* gas-phase dissociative electron attachment e⁻ + Ge(allyl)Cl3 → GeCl3 + allyl⁻: r2SCAN-D4//ωB97X-D3(BJ) (remark: not checked against measurements) thermochemical threshold at 0 K 1.99 eV
* gas-phase dissociative ionization e⁻ + BMe2(NEt2) → BMe2 + NEt2⁺ (rearranged) + 2 e⁻: r2SCAN-D4//ωB97X-D3(BJ) (remark: not checked against measurements) thermochemical threshold at 0 K 10.11 eV
* the gas-phase dissociative electron attachment e⁻ + Mo(O)EtCl → MoEtCl + O⁻: ωB97M-V//ωB97X-D3(BJ) (remark: not checked against measurements; a ground state's spin is unsure) thermochemical threshold at 0 K 4.78 eV
* the gas-phase dissociative ionization e⁻ + GeOBr → GeBr⁺ + O + 2 e⁻: PBE0-D3(BJ)//ωB97X-D3(BJ) (remark: not checked against measurements) thermochemical threshold at 0 K 11.35 eV